Formula; Symmetry; Case; Theory; Minimum H–P interatomic distance in charge state +1 [Å]; Minimum H–In interatomic distance in charge state -1 [Å]
zinc-blende InP; F-43m; interstitial H; HSE06; 1.42; 2.10